Simulation summary

| formula | space group | system | measured | method | result |
|---|---|---|---|---|---|
| Ca2In5Bi | Pbam | - | - | DFT-r2SCAN | density 6.69 g/cm³; E_hull (compound itself excluded from the hull) 50 meV per atom; cohesive energy 2.73 eV/atom; DOS at EF 0.43 per eV per atom |
| Sc4SnO | C2/c | - | - | DFT-r2SCAN | density 4.49 g/cm³; E_hull (compound itself excluded from the hull) 111 meV per atom; cohesive energy 4.99 eV/atom; DOS at EF 0.38 per eV per atom |
| Ta3N2 | Pmn21 | - | - | DFT-r2SCAN | density 15.45 g/cm³; E_hull (compound itself excluded from the hull) 63 meV per atom; cohesive energy 7.79 eV/atom; DOS at EF 0.25 per eV per atom |
| SnMo3SiN5 | P-3 | - | - | r2SCAN+rVV10 | density 6.39 g/cm³; E_hull (compound itself excluded from the hull) 98 meV per atom; cohesive energy 5.70 eV/atom; DOS at EF 0.08 per eV per atom |
| Ti2WO6 | P2/m | - | - | r2SCAN+U | density 6.33 g/cm³; E_hull (compound itself excluded from the hull) 22 meV per atom |
| MgRu2Se5 | C2/m | - | - | r2SCAN+rVV10 | density 6.68 g/cm³; E_hull (compound itself excluded from the hull) 182 meV per atom; cohesive energy 4.19 eV/atom |
| NiP2Se7 | P-1 | - | - | r2SCAN+rVV10 | density 4.27 g/cm³; E_hull (compound itself excluded from the hull) 47 meV per atom; cohesive energy 3.20 eV/atom |
| MnP-type vanadium arsenide | - | spin-paired calculation | VAs (Pnma): density = 6.28 g/cm³ | DFT-r2SCAN | density 6.90 g/cm³; cohesive energy 4.34 eV/atom; DOS at EF 0.407 per eV per atom |